Simulation summary

transition-state theory on optB88-vdW//r²SCAN+rVV10 run on amorphous HfO2 with 6.7 OH per nm², bis(cyclopentadienyl)dimethylhafnium adsorbed on a full inhibitor layer of aniline (bound by aniline + OH* → C6H6N* + H2O; 4.2 per nm²), less one molecule per cell,, 1.19 nm² cell (remark: not checked against measurements; one patch of a glass that a learned potential made; with estimated vibrations) finished: Arrhenius activation energy for molecular desorption (250 °C) = 0.85 eV, log10 of the rate coefficient for molecular desorption in s⁻¹ at 150 °C = 7.6, log10 of the rate coefficient for molecular desorption in s⁻¹ at 250 °C = 9.6, log10 of the rate coefficient for molecular desorption in s⁻¹ at 350 °C = 10.9
transition-state theory on optB88-vdW//r²SCAN+rVV10 run on Co(0001) (clean surface), tetrakis(dimethylamido)hafnium adsorbed on a full inhibitor layer of 3-hexyne (bound by hexyne → C6H9* + ½ H2; 3.4 per nm²), 1.47 nm² cell (remark: not checked against measurements; with estimated vibrations) finished: Arrhenius activation energy for molecular desorption (250 °C) = 0.85 eV, log10 of the rate coefficient for molecular desorption in s⁻¹ at 150 °C = 9.0, log10 of the rate coefficient for molecular desorption in s⁻¹ at 250 °C = 10.9, log10 of the rate coefficient for molecular desorption in s⁻¹ at 350 °C = 12.2
transition-state theory on rev-vdW-DF2//r²SCAN+rVV10 run on non-crystalline Al2O3 with 7.2 surface OH groups per square nanometer, Mo(C6H6)2 adsorbed on a full inhibitor layer of (dimethylamino)trimethylsilane (bound by SiMe3(NMe2) + H* → SiC3H9* + C2H7N; 2.7 per nm²), less one molecule per cell,, 1.11 nm² cell (remark: not checked against measurements; a structure isn't fully relaxed; one patch of a glass that a learned potential made; the slab has a lower form; with estimated vibrations) finished: Arrhenius activation energy for molecular desorption (250 °C) = 0.72 eV, log10 of the rate coefficient for molecular desorption in s⁻¹ at 150 °C = 7.8, log10 of the rate coefficient for molecular desorption in s⁻¹ at 250 °C = 9.5, log10 of the rate coefficient for molecular desorption in s⁻¹ at 350 °C = 10.6
transition-state theory on r²SCAN+rVV10 run on amorphous SiO2 with 4.1 OH per nm², bis(ethylcyclopentadienyl)ruthenium adsorbed on a full inhibitor layer of HCOOH (bound by HCOOH + OH* → CHO2* + H2O; 4.1 per nm²), less one molecule per cell,, 1.45 nm² cell (remark: not checked against measurements; one patch of a glass that a learned potential made; the slab has a lower form; with estimated vibrations) finished: Arrhenius activation energy for molecular desorption (250 °C) = 0.76 eV, lg(A/s⁻¹) for desorption of the undissociated molecule, T = 250 °C = 18.2, log10 of the rate coefficient for molecular desorption in s⁻¹ at 150 °C = 9.1, log10 of the rate coefficient for molecular desorption in s⁻¹ at 250 °C = 10.9, log10 of the rate coefficient for molecular desorption in s⁻¹ at 350 °C = 12.1
transition-state theory on optB88-vdW//r²SCAN+rVV10 run on (2×1)-O/Mo(110) with 1/2 ML of O at 3-fold sites, RuO4 adsorbed, 1.12 nm² cell (remark: not checked against measurements; includes a rearrangement of the surface; the adsorbed molecule has a nearly broken bond) finished: Arrhenius activation energy for molecular desorption (250 °C) = 6.33 eV, log10 of the rate coefficient for molecular desorption in s⁻¹ at 150 °C = -57.7, log10 of the rate coefficient for molecular desorption in s⁻¹ at 250 °C = -43.3, log10 of the rate coefficient for molecular desorption in s⁻¹ at 350 °C = -33.5, log10 of the rate coefficient for molecular desorption in s⁻¹ at 450 °C = -26.5
transition-state theory on r²SCAN+rVV10 run on Cu(111) (clean surface), trichloro(propyl)silane adsorbed, 0.88 nm² cell finished: Arrhenius activation energy for molecular desorption (250 °C) = 0.67 eV, lg(A/s⁻¹) for desorption of the undissociated molecule, T = 250 °C = 17.1, log10 of the rate coefficient for molecular desorption in s⁻¹ at 150 °C = 9.1, log10 of the rate coefficient for molecular desorption in s⁻¹ at 250 °C = 10.7, log10 of the rate coefficient for molecular desorption in s⁻¹ at 350 °C = 11.7, log10 of the rate coefficient for molecular desorption in s⁻¹ at 450 °C = 12.4
transition-state theory on r²SCAN+rVV10 run on bare TiN(100) surface, bis(ethylcyclopentadienyl)ruthenium adsorbed on a full inhibitor layer of thiophene (bound by thiophene → C4H3S* + ½ H2; 3.9 per nm²), 1.78 nm² cell (remark: not checked against measurements; with estimated vibrations) finished: Arrhenius activation energy for molecular desorption (250 °C) = 0.77 eV, lg(A/s⁻¹) for desorption of the undissociated molecule, T = 250 °C = 18.2, log10 of the rate coefficient for molecular desorption in s⁻¹ at 150 °C = 9.1, log10 of the rate coefficient for molecular desorption in s⁻¹ at 250 °C = 10.9, log10 of the rate coefficient for molecular desorption in s⁻¹ at 350 °C = 12.0
transition-state theory on r²SCAN+rVV10 run on a-Si3N4 with 4.3 NH2/nm² and 4.3 NH/nm², 1-hexyne adsorbed, 1.16 nm² cell (remark: not checked against measurements; one patch of a glass that a learned potential made; the slab has a lower form) finished: Arrhenius activation energy for molecular desorption (250 °C) = 0.69 eV, lg(A/s⁻¹) for desorption of the undissociated molecule, T = 250 °C = 17.2, log10 of the rate coefficient for molecular desorption in s⁻¹ at 150 °C = 8.9, log10 of the rate coefficient for molecular desorption in s⁻¹ at 250 °C = 10.5, log10 of the rate coefficient for molecular desorption in s⁻¹ at 350 °C = 11.6, log10 of the rate coefficient for molecular desorption in s⁻¹ at 450 °C = 12.3